DFT results

| compound | method | remark | mass density of the insulator [g cm⁻³] | relative permittivity of the insulating film at optical frequencies |
|---|---|---|---|---|
| amorphous Ge0.6Zr0.4O2 on monolayer WS2 | r²SCAN | a learned potential made the glass; this method failed its lab check | 4.156 | 3.186 |
| a-Hf₀.₇Ga₀.₃O₁.₈₅/InGaP₂ interface | r²SCAN | a learned potential made the glass; this method failed its lab check | 7.637 | 3.803 |
| a-Si₀.₉P₀.₁O₂.₀₅/SiGe interface | r²SCAN | a learned potential made the glass; this method failed its lab check | 2.261 | 2.149 |
| a-Ga₀.₇Si₀.₃O₁.₆₅/InGaAs₂ interface | r²SCAN | a learned potential made the glass; this method failed its lab check | 3.774 | 2.767 |
| a-AlTaO₄/1L WS₂ interface | r²SCAN | a learned potential made the glass; this method failed its lab check | 5.260 | 3.216 |
| amorphous Zr0.7La0.3O1.85 on GaN | r²SCAN | a learned potential made the glass | 5.411 | 4.270 |
| a-Si₀.₆Ta₀.₄O₁.₆N₀.₄/1L MoTe₂ interface | r²SCAN | a learned potential made the glass; this method failed its lab check | 4.424 | 3.121 |
| amorphous Hf0.7Be0.3O1.7 on 4H-SiC | r²SCAN | a learned potential made the glass | 7.975 | 3.894 |
| a-Mg₀.₆P₀.₄O₁.₆/1L WS₂ interface | r²SCAN | a learned potential made the glass; this method failed its lab check | 2.549 | 2.292 |
| a-Ta₀.₈Sc₀.₂O₂.₃/4H-SiC interface | r²SCAN | a learned potential made the glass | 6.470 | 3.894 |
| a-Y₀.₆Si₀.₄O₁.₂₄N₀.₃₁/4H-SiC interface | r²SCAN | a learned potential made the glass | 4.155 | 3.518 |
| a-Zr₀.₇Mg₀.₃O₁.₇/1L WS₂ interface | r²SCAN | a learned potential made the glass; this method failed its lab check | 4.769 | 4.091 |
| amorphous Hf0.9Sr0.1O1.63N0.18 on 4H-SiC | r²SCAN | a learned potential made the glass | 8.481 | 4.201 |
| a-B₀.₆Si₀.₄O₁.₄₆N₀.₁₆/4H-SiC interface | r²SCAN | a learned potential made the glass | 1.943 | 2.163 |
| a-Hf₀.₈La₀.₂O₁.₉/Ge interface | r²SCAN | a learned potential made the glass; this method failed its lab check | 8.178 | 4.008 |
| amorphous BeO on GaN | r²SCAN | a learned potential made the glass | 2.383 | 2.650 |